Simulation summary

We ran r2SCAN meta-GGA on Y2Zr (I4/mmm) and found that its mean Bader basin volume (Y) is 25.6 Å³ and its mean Bader basin volume (Zr) is 38.2 Å³. We ran r2SCAN+U+rVV10 on NaAgCoBr4 (I-4) and found that its calculated least direct gap is 2.55 eV. When FrLi2As (Pmmn) is calculated with r2SCAN+rVV10, the electrons per atom (filled shells, As 4s) is 1.7, the band centre from the valence band top (filled shells, As 4s) is -9.24 eV, the electrons per atom (filled shells, As 4p) is 4.9 and the band centre from the valence band top (filled shells, As 4p) is -1.10 eV. When RbCuZrTe2S (Cmcm) is calculated with r2SCAN+rVV10, the formation energy is -1.12 eV per atom. We ran r2SCAN+U shifted to the HSE06 gap on TiNbO4 (Cm) and found that its calculated onset above band gap is 0.08 eV, its onset of direct absorption at 10 per μm is 1.43 eV, its direct absorption at 589 nm is 17 per μm and its efficiency of an ideal solar cell 0.5 μm thick by direct absorption is 24.6 %. When La2NiSiN (P2_1/m) is calculated with r2SCAN meta-GGA, the permittivity at 633 nm (ε1) is 5.0 and the permittivity at 633 nm (ε2) is 9.9. We ran r2SCAN meta-GGA on NdZn5 (P6/mmm) and found that its unscreened plasma energy of free electrons is 4.60 eV, its least unscreened plasma energy over polarisations is 4.30 eV, its lowest plasmon is 12.74 eV, its sunlight absorbed by an opaque piece is 41 %, its daylight through a 10 nm film is 18 % and its width of hyperbolic range is 0.00 eV. When LiFeWO4Cl (P2_1/m) is calculated with r2SCAN+U, the volume is 15.6 Å³ per atom.